* PbAgLi2, (110) film, t ≈ 9 Å, outermost Pb atoms replaced with Mg: DFT (PBEsol) mean nearest-neighbour (NN) spacing 2.742 Å, distance between the outermost atomic planes 7.752 Å, nearest-neighbor distance between a substituted site and the rest of the film 2.714 Å
* YP (yttrium phosphide) (Fm-3m), (001)-oriented surface, 22.4 Å slab: DFT (PBEsol) mean nearest-neighbour (NN) spacing 2.778 Å, z_max − z_min of the slab's atomic positions 19.71 Å, closest atom–atom distance 2.719 Å